- amorphous InGaZnO4 capped with amorphous Al2O3, added N atom (bonded to 1 Ga at 1.93 Å, 1 Al at 1.95 Å and 2 In at 2.14 to 2.29 Å; 0.6 Å into the amorphous InGaZnO4 from the interface) at an O vacancy with 2 N in place of 2 O beside it (charge 0; 0.6 Å into the amorphous InGaZnO4 from the interface) in a stack: HSE06 (remark: one small model of the interface; includes a wider rearrangement of the stack) IAO partial charge on N in the ground state -0.98 e